Computed values

crystal  symmetry  case  method  energy measured from that of the P-3m1 ordering with an unlike-pair fraction of 10% [meV/atom]
WSTe  #187  P3m1 configuration, 30% heteroatomic pairs  SevenNet-l3i5+D3(BJ) (machine-learned potential)  -13.88